Calculations on tellurium (Pm-3m) (-3% [110] uniaxial strain) with WC+SOC yield a theoretical energy gap of 0.0 eV. As measured, unstrained Te (P3121) has a band gap of 0.33 eV (298 K).

With PBE0@PBE, we obtain for LiNaSe (F-43m) (ε_biax = -2.25% in the (001) plane) a theoretical energy gap of 4.1 eV.